Simulation summary

Crystal, Functional, Remark, Result
hexagonal Ti₂InN (0001) grown on cubic potassium oxide (111), r2SCAN+rVV10, this method failed a lab check: work of separation, work of separation 0.480 J/m²
F-43m CdTe(110) on Fm-3m RbI(110), r2SCAN+rVV10, -, work of separation 0.192 J/m²; shortest distance across 2.95 Å; interface dipole 0.582 eV